According to DFT-r2SCAN, wurtzite InAs (uniaxial strain ε = +2% along [11-20]) has a unit cell dimension a of 4.308 Å, a lattice parameter c of 7.060 Å, a mass per unit volume of 5.481 g/cm^3, an average distance from each atom to its closest neighbor of 2.644 Å, a minimum first-shell distance around As of 2.644 Å and a longest As bond length in the first coordination shell of 2.658 Å. Experimentally, unstrained InAs (F-43m) has a density of 5.67 g/cm³. Experimentally, unstrained InAs (wurtzite, P63mc) has a = 4.274 Å.
According to DFT-HSE06, orthorhombic Sc2NiBi in Amm2, orthorhombic (remark: without LO-TO splitting) has an ω_max(Γ) of 227 cm⁻¹.
At the SevenNet-0 (machine-learned potential) level, monoclinic Cd4Hg2Se2TeS3 in C2, monoclinic shows a volume of 29.3 Å^3/atom.
According to MACE-MPA-0 (machine-learned potential), cubic Gd3GaO in Pm-3m, cubic (remark: not the ground state) has a bulk modulus K of 88 GPa.
According to B3PW91, trigonal RbLiZrF6 in P312, trigonal has a theoretical electronic band gap of 9.57 eV.
At the DFT-PBEsol level, monoclinic Mg3Pd6Ag2Au in C2/m, monoclinic shows a heat of formation of -0.47 eV atom⁻¹.
According to HISS+SOC, rhombohedral NaLi2BiBr6 in R-3, rhombohedral ((0001)-plane biaxial strain: +2.25%) has a theoretical electronic band gap of 3.51 eV.
According to PET-OMat-S (machine-learned potential), cubic TaCoCu4 in F-43m, cubic has a volume of 12.5 Å^3/atom.
At the DFT-r2SCAN level, YWN3 in R3c (-2% uniaxial strain along [11-20]) (remark: without LO-TO splitting) shows an ω_max(Γ) of 990 cm⁻¹.
According to DFT-HSE06, Sr3Mn2O8 in R-3m has a mass per unit volume of 4.644 g/cm^3, an average distance from each atom to its closest neighbor of 1.856 Å, a unit cell dimension a of 5.546 Å, a lattice parameter c of 20.17 Å and an average distance d_avg from Sr to the 6 nearest atoms of 2.646 Å.
At the DFT-PBEsol level, tetragonal BeCdZn2S4 in I-42m, tetragonal (remark: without LO-TO splitting) shows an ω_max(Γ) of 540 cm⁻¹.
At the DFT-PBEsol level, rhombohedral Au2SnSb in R-3m, rhombohedral shows a bulk modulus K of 91 GPa.
At the PET-MAD-S 1.6 (machine-learned potential) level, rhombohedral ordered In0.6Ga0.2Al0.2As in R3m, rhombohedral shows a lowest optical-branch frequency at the BZ center (negative for an imaginary mode) of 35.28 cm⁻¹.
At the r2SCAN+D3(BJ) level, triclinic CsLiSnBr5Cl in P1, triclinic (remark: doubtful) shows a directional harmonic mean hole mass ⟨1/mh*⟩⁻¹ of 1.894 m_e.
According to PET-OMat-S (machine-learned potential), Zr2MoPd in Fm-3m has a volume of 18.5 Å^3/atom.
According to DFT-PBEsol, monoclinic ordered In0.2Ga0.6Al0.2As0.4Sb0.6 in Cm, monoclinic (pressure: 4.5 GPa) has a lowest optical-branch frequency at the BZ center (negative for an imaginary mode) of 28.85 cm⁻¹.